Calculated properties

According to DD-r²SCAN, a silver dopant on a hafnium site in monoclinic HfO2 (total magnetic moment 0 μB for q = -1 and 1 μB for q = -2) (remark: the host also self-traps holes; such barriers missed their lab check, and real ones can be far lower) has a classical activation energy for hole capture at charge -2, from the CC diagram of 0.43 eV and an Eb (Marcus), hole capture, q = -2 of 0.27 eV.
At the r²SCAN level, a chromium dopant on a zirconium site in monoclinic ZrO2 (total magnetic moment 3 μB for q = -1 and 4 μB for q = -2) (remark: one vibration describes it poorly; from an extrapolated curve; such barriers missed their lab check, and real ones can be far lower) shows an Eb,n (classical, CC diagram, q = -1 before capture) of 0.24 eV.
According to r²SCAN, a complex of a cadmium dopant on a gallium site and a silicon dopant on a gallium site in wurtzite GaN (total magnetic moment 1 μB for q = +1 and 0 μB for q = 0) (remark: one charge would lose its carrier to a band; depends on the cell's size; such barriers missed their lab check, and real ones can be far lower) has a classical activation energy for hole capture at charge 0, from the CC diagram of 0.13 eV and an Eb (Marcus), hole capture, q = 0 of 0.13 eV.
According to r²SCAN, Fe on Ga's site in β-Ga2O3 [C2/m] (on the Ga site with 6 O neighbours at a mean 2.00 Å, net spin 4 μB at charge +1 and 5 μB at charge 0) (remark: the spin is unsure; such barriers missed their lab check, and real ones can be far lower) has an Eb,n (classical, CC diagram, q = +1 before capture) of 0.43 eV.
At the r²SCAN level, a phosphorus dopant on a silicon site in alpha-quartz SiO2 [P3221] (M_tot = 1 μ_B at q = 0, M_tot = 0 μ_B at q = -1, metastable state at q = 0) (remark: one charge is never the lowest (negative U); one vibration describes it poorly; such barriers missed their lab check, and real ones can be far lower) shows an Eb,n (classical, CC diagram, q = 0 before capture) of 0.02 eV, a nonradiative electron capture barrier in the Marcus approximation, charge state 0 before capture of 0.04 eV, a classical activation energy for hole capture at charge -1, from the CC diagram of 0.93 eV and an Eb (Marcus), hole capture, q = -1 of 0.28 eV.
According to HISS, a monovacancy in diamond cubic Si (total magnetic moment 1 μB for q = -1 and 0 μB for q = -2) (remark: the spin is unsure; one vibration describes it poorly; such barriers missed their lab check, and real ones can be far lower) has an Eb,n (classical, CC diagram, q = -1 before capture) of 0.10 eV and a nonradiative electron capture barrier in the Marcus approximation, charge state -1 before capture of 0.03 eV.
At the r²SCAN level, a chromium dopant on an aluminum site in alpha-Al2O3 (total magnetic moment 4 μB for q = -1 and 5 μB for q = -2) (remark: from an extrapolated curve; such barriers missed their lab check, and real ones can be far lower) shows an Eb,n (classical, CC diagram, q = -1 before capture) of 0.36 eV and a nonradiative electron capture barrier in the Marcus approximation, charge state -1 before capture of 0.34 eV.
At the HSE06 level, an aluminum dopant on a silicon site in sinoite (Si2N2O) (total magnetic moment 2 μB for q = +1 and 1 μB for q = 0) (remark: the carrier changes its orbital on the way; from an extrapolated curve; such barriers missed their lab check, and real ones can be far lower) shows a classical activation energy for hole capture at charge 0, from the CC diagram of 0.19 eV and an Eb (Marcus), hole capture, q = 0 of 0.19 eV.